Computed values

When trimethoxy(phenyl)silane adsorbed on methylated amorphous SiO2 (a model of SiOCH), with 2.8 Si-CH3 and 1.4 OH per nm² (1.45 nm² cell) is calculated with optB88-vdW//r2SCAN+rVV10 (remark: not checked against measurements; one patch of a glass that a learned potential made; the slab may have a lower form), the molecular adsorption energy, E(surface + molecule) − E(surface) − E(molecule) is -1.43 eV.